Calculated properties

HfF<sub>4</sub>(100) surface, ligand transfer F* + Al(CH3)3 → CH3* + AlF(CH3)2, which hands CH3 to a top Hf atom (originally bonded to 6 F; already with 2 CH3 in place of as many F), surface area of 1.52 nm² per cell by r2SCAN+rVV10 (remark: the saddle covers only part of the step; the saddle may be that of another motion) => C-Hf separation at the saddle point (bond formed in the reaction) 2.27 Å, Al-F separation at the saddle point (bond formed in the reaction) 2.94 Å, aluminum-carbon distance in the transition-state geometry, for the bond that breaks 3.50 Å, lower bound on the imaginary frequency of the transition state 79 1/cm